[PET-OMAD-S (machine-learned potential)] InGaPAs (space group P222₁): incompressibility = 64 GPa
[PET-MAD-S 1.6 (machine-learned potential)] AgMg₂AlS₄ (space group I4̄2m): average volume per atom = 22.0 Å³ per atom
[DFT-LDA] Y₂ScInN₄ (space group Cmmm), under 8 GPa: calculated band gap Eg = 0.70 eV
[optPBE-vdW] MgCdZn₂Te₃S (space group Cm): E_f = -0.65 eV/atom
[DFT (PBEsol)] BaTiNb2O8 (space group P-3m1), -3% uniaxial strain along [11-20]: average volume per atom = 16.5 Å³ per atom
[PBE0] YSc₂InN₄ (space group P4mm), (001) plane strained biaxially by +2.25%, remaining dimensions unchanged: calculated band gap Eg = 2.22 eV
[PET-OMAD-S (machine-learned potential)] Ba₂PtH₄ (space group I4/mmm) (remark: without LO-TO splitting): top zone-centre optical mode = 1949 1/cm
[WC] YGe₂ (space group P2₁/m) (remark: doubtful): DOS near EF (about ±0.4 eV) = 0.412 states/eV per atom